{"formula": "LiNbO3-type MgO3Si", "xc": "r2SCAN+rVV10", "bulk modulus [GPa]": 248, "measured": "MgO3Si (bridgmanite, Pnma): bulk modulus = 246.4 GPa (adiabatic)"}
{"formula": "ordered Hg0.5Zn0.5S", "sg": "P3m1, No. 156", "xc": "Stillinger-Weber (force field)", "bulk modulus [GPa]": 87}
{"formula": "Mg3O2Te", "sg": "P-3m1, No. 164", "xc": "PBE", "remark": "doubtful: differences from other cells or methods may come from unequal k-meshes, smearings or other settings", "bulk modulus [GPa]": 84}
{"formula": "ordered In0.5Al0.5P0.75Sb0.25", "sg": "Pm, No. 6", "xc": "r2SCAN+rVV10", "bulk modulus [GPa]": 70}
{"formula": "AlLa2O6V", "sg": "P4/mmm, No. 123", "xc": "SevenNet-0 (machine-learned potential)", "bulk modulus [GPa]": 167}
{"formula": "AlAg", "sg": "R-3m", "xc": "PBE", "bulk modulus [GPa]": 88}
{"formula": "RuFeTe2Se2", "sg": "P2/m", "xc": "PBE", "remark": "doubtful", "bulk modulus [GPa]": 107}
{"formula": "AgMo7", "sg": "Im-3m", "xc": "SevenNet-0 (machine-learned potential)", "bulk modulus [GPa]": 219}